DFT results

When Mg8GaTe6Se3 in P1 is calculated with HSEsol, the computed band-gap energy is 0.95 eV. When hcp holmium is calculated with DFT (r2SCAN) (remark: 4f moments left out; the magnetic order is undecided), the net spin moment is 0.59 μB/atom. When it is measured, the saturation moment per atom is 10.34 μB (hcp, 0 K). We ran HSEsol on RbCd18Zn17Se35Cl in Pm and found that its net spin moment is 0.00 μB/atom. We ran DFT (r2SCAN) on Zn4Po3Se(102) in I-42m and found that its E_vac − E_VBM is 5.09 eV. When LuHfTaO6 in P212121 is calculated with HSEsol, the mean atomic volume is 12.0 Å³ per atom. When NaSnP in R-3m is calculated with r²SCAN+rVV10, the density ρ is 4.05 g/cm^3, the decomposition energy (negative if stable) is 128 meV atom⁻¹ and the cohesive energy Ec is 2.98 eV per atom. We ran hybrid DFT (HSE06) on NaB3O5 in Pna21 and found that its computed band-gap energy is 8.06 eV. We ran DFT-LDA on YGe3(111) in Cmcm and found that its surface energy per unit area is 1.18 J/m². When TlTi4V2O4N4 in P21/m (no spin) is calculated with DFT (r2SCAN), the ΔHf is -2.10 eV per atom. When CsCuSnO3 in C2/c is calculated with r²SCAN+rVV10, the shear elastic modulus is 12 GPa and the E-modulus is 32 GPa. When half-Heusler LiMgSb is calculated with r²SCAN+rVV10, the mean atomic volume is 23.9 Å³ per atom. When MnTi2O6 in Pnnm is calculated with r²SCAN+U, the shear elastic modulus is 123 GPa and the E-modulus is 313 GPa. When Pt5Cu in I4/mmm is calculated with DFT (r2SCAN), the mean atomic volume is 14.7 Å³ per atom. When Al3GeP2(101) in I-4m2 is calculated with DFT (PBEsol), the surface energy per unit area is 0.83 J/m². We ran DFT (r2SCAN) on VNi4Pt6Au3 in P4/mmm (remark: the magnetic order is undecided) and found that its net spin moment is 0.34 μB/atom. When Ti2O3F2(001) in Cmmm is calculated with r²SCAN+U+rVV10, the surface energy per unit area is 0.70 J/m². When PdSb2(PO4)2(P2O7)2 in R-3 is calculated with r²SCAN+rVV10, the ΔHf is -1.93 eV per atom. When thorium pyrophosphate (ThP2O7) in P21 is calculated with DFT (r2SCAN), the mean atomic volume is 17.9 Å³ per atom. When Nb6AsSeS6 in Pm is calculated with DFT (r2SCAN), the ΔHf is -1.14 eV per atom. We ran band alignment (HSE06, as a correction to r²SCAN+U) on Ra3Mo2O9(010) in Cm (remark: a learned potential puts a cut that couldn't be used 0.25 J/m² lower) and found that its barrier height for electron injection from GaAs (HSE06) is 1.27 eV, its HSE06 hole injection barrier from GaAs is 1.04 eV and its limiting band-offset barrier for carriers from GaAs at the most stable face (HSE06) is 1.04 eV. We ran r²SCAN+U on Y8WMo7O24 in P1 and found that its shear elastic modulus is 69 GPa and its E-modulus is 185 GPa. When ZnPd3F8 in Cmmm is calculated with r²SCAN+rVV10, the density ρ is 5.60 g/cm^3, the decomposition energy (negative if stable) is 27 meV atom⁻¹ and the cohesive energy Ec is 3.54 eV per atom. When NdNi2Si2(112) in I4/mmm (NM calculation) is calculated with DFT (r2SCAN), the surface energy per unit area is 1.66 J/m². We ran r²SCAN+rVV10 on Ti6S7 in Pmm2 and found that its mean atomic volume is 15.5 Å³ per atom. We ran HSE06+D3 on Y2Mg2NiCuBi4 in R3m and found that its ΔHf is -0.62 eV per atom. We ran r²SCAN+rVV10 on Cs2AuF in Pnma and found that its ΔHf is -1.56 eV per atom. When CsScTeSe in P-3m1 is calculated with r²SCANh, the mean atomic volume is 32.4 Å³ per atom. We ran r²SCAN+U on Li9NiCo5Si5O20 in Pc and found that its density ρ is 3.55 g/cm^3 and its decomposition energy (negative if stable) is 38 meV atom⁻¹. When Ti12Ta8PdPt2Au9C16(0001) in P-3m1 (slab: large) is calculated with the study of adsorption in BEEF-vdW (on RPBE's structures), the standard deviation of the hydrogen adsorption energy over the BEEF-vdW ensemble is 0.13 eV, the Bayesian error estimate for the OH adsorption energy (BEEF-vdW) is 0.16 eV and the BEEF-vdW ensemble uncertainty in the adsorption energy difference between H and OH is 0.14 eV. We ran DFT (r2SCAN) on WP2O7 in I-42d and found that its net spin moment is 0.00 μB/atom. We ran r²SCAN+rVV10 on CdIn3SbTe4 in Pa-3 and found that its mean atomic volume is 33.7 Å³ per atom. We ran DFT (r2SCAN) on Rh2AlSn in P4/mmm and found that its net spin moment is 0.00 μB/atom.